Calculated properties

With rev-vdW-DF2, we obtain for a 2D sheet of VSn<sub>2</sub>Se<sub>6</sub> (C2/m, #12) (2 layers) a work function of 5.63 eV.